[r²SCAN+rVV10] 4H SiC(11-20) with a MgS(100) [Fm-3m] overlayer: W_sep = 2.06 J/m2, shortest film–substrate distance = 2.15 Å, interface dipole potential step ΔV = -2.07 eV